Computed values

formula	space group	method	energy per atom referenced to the P3m1 structure [meV atom⁻¹]
hexagonal ZrSSe	P6_3mc, no. 186	PET-OMAD-S+D3(BJ) (machine-learned potential)	9.82